| crystal | symmetry | case | functional | remark | result | expt. |
|---|---|---|---|---|---|---|
| NaTi2O3 | P-3m1, No. 164 | - | GGA-PBE | - | density of states within about 0.2 eV of the Fermi level 0.348 states/eV per atom | - |
| Cd3SeTe2 | Imm2, No. 44 | +1.5% biaxial strain in the (010) plane | r2SCAN+rVV10 | - | mean electron effective mass 0.08 m_e | - |
| InVCSn | P3m1, No. 156 | - | PET-OMat-S (machine-learned potential) | - | bulk modulus 60 GPa | - |
| GeSbSe | Pnna, No. 52 | - | PBE+D3(BJ) | - | longest distance from Se to its first shell of neighbours 2.408 Å | - |
| Ba3MgNb2O9 | P-3m1 | -1.2% uniaxial strain along [0001] | r2SCAN+rVV10 | - | hole mass (harmonic mean over directions) 1.289 m_e | - |
| TmCrSb2Bi | Pbcm, No. 57 | - | GGA-PBE | - | lattice constant a 12.61 Å; lattice constant b 6.294 Å; lattice constant c 6.169 Å | - |
| Zn5S3SeTe | Imm2, No. 44 | - | r²SCAN | - | mean electron effective mass 0.16 m_e | - |
| CdZn3F8 | C2/m | - | GGA-PBEsol | - | lowest optical phonon at the zone centre (negative if imaginary) 52.60 cm⁻¹; mean electronic relative permittivity 2.603; long-wavelength refractive index (mean over directions) 1.613 | - |
| CoPd2NiGe4 | Pm, No. 6 | +1% biaxial strain in the (001) plane | MACE-MPA-0 (machine-learned potential) | - | energy relative to the unstrained cell 1.564 meV/atom; mean in-plane stress, positive in tension 1.660 GPa | - |
| Fe | Im-3m, No. 229 | started as Fmmm | r²SCAN | - | net magnetic moment 2.60 μB/atom | saturation moment per atom = 2.22 μB (from saturation magnetisation) |
| Ti2PtPdSi2 | Pmn21 | -1.2% uniaxial strain along [001] | GGA-PBE | - | volume 14.9 Å³/atom | - |
| Sb2B3N5 | R3m, No. 160 | - | SevenNet-l3i5 (machine-learned potential) | - | volume 10.2 Å³/atom | - |
| MnFe2Pd3Ni6 | Pmm2, No. 25 | +0.8% biaxial strain in the (001) plane | GGA-PBEsol | - | volume 12.0 Å³/atom | - |
| MgCo4O8 | R3m, No. 160 | - | WC | - | net magnetic moment 0.46 μB/atom | - |
| Sn5O6 | P2_1/c, No. 14 | -2% uniaxial strain along [001] | PBE+D3(BJ) | - | lattice constant a 13.48 Å; lattice constant b 4.950 Å; lattice constant c 5.746 Å; density 5.978 g/cm³; mean distance to the nearest neighbour 2.089 Å; shortest distance from Sn to its first shell of neighbours 2.080 Å | - |
| CuNi4FeS8 | F-43m, No. 216 | - | r²SCAN | - | density of states within about 0.4 eV of the Fermi level 0.536 states/eV per atom | - |
| rocksalt LaP | Fm-3m, No. 225 | - | GGA-PBE | doubtful | density of states within about 0.2 eV of the Fermi level 0.084 states/eV per atom | - |
| Sr3ZrTi2O9 | P-3m1 | +0.75% shear strain between [11-20] and [0001] | GGA-PBEsol | - | energy relative to the unstrained cell 0.258 meV/atom; shear stress 0.875 GPa | - |
| Al3P3As8 | P-6, No. 174 | - | PET-OMat-S (machine-learned potential) | without LO-TO splitting | highest zone-center phonon frequency 390 cm-1 | - |
| LaGaAl2Sb4 | Cm, No. 8 | - | PET-MAD-S 1.6 (machine-learned potential) | - | bulk modulus 43 GPa | - |
| InSe | - | 2D sheet, +2% uniaxial strain along a shortest lattice vector | HSE | - | calculated band gap 2.32 eV | - |
| WCrB8 | C2/m, No. 12 | -4.5% biaxial strain in the (100) plane | PET-OMat-S (machine-learned potential) | - | volume 7.5 Å³/atom | - |
| SrBaZr2O6 | Fm-3m, No. 225 | - | r²SCAN | - | volume 14.6 Å³/atom | - |
| WMoS4 | - | 2D sheet, +3% uniaxial strain in its plane, at right angles to a shortest lattice vector, other dimensions held | PET-OMat-S (machine-learned potential) | - | lowest optical phonon at the zone centre (negative if imaginary) 137.5 cm⁻¹ | - |
| AlGe2TaO6 | Fm-3m, No. 225 | at 2 GPa | DFT-LDA | - | volume 10.8 Å³/atom | - |
| Mo2Se3Te | P3m1, No. 156 | +0.8% biaxial strain in the (0001) plane | PBE+D3(BJ) | - | lowest optical phonon at the zone centre (negative if imaginary) 30.84 cm⁻¹ | - |
| GaAl6P7 | R3m, No. 160 | - | GGA-PBEsol | - | hole mass (harmonic mean over directions) 0.347 m_e | - |
| WSeTe | P-6m2, No. 187 | - | DFT-LDA | - | volume 21.8 Å³/atom | - |
| HfSn2SiO8 | Pmmm, No. 47 | -1% biaxial strain in the (001) plane | HSE06@PBE | - | calculated smallest direct gap 3.714 eV | - |
| TiTa3NbC5 | R3m | +2.25% biaxial strain in the (10-10) plane | GGA-PBE | - | volume 11.4 Å³/atom | - |
| Sc3BSn | Pm-3m, No. 221 | - | GGA-PBE | - | density 4.356 g/cm³; mean distance to the nearest neighbour 2.520 Å; lattice constant a 4.654 Å; mean distance from the Sn site to its 12 nearest neighbours 3.291 Å | a = 4.571 Å (antiperovskite) |
| WMnZn | Ama2 | - | r²SCAN | - | volume 13.0 Å³/atom | - |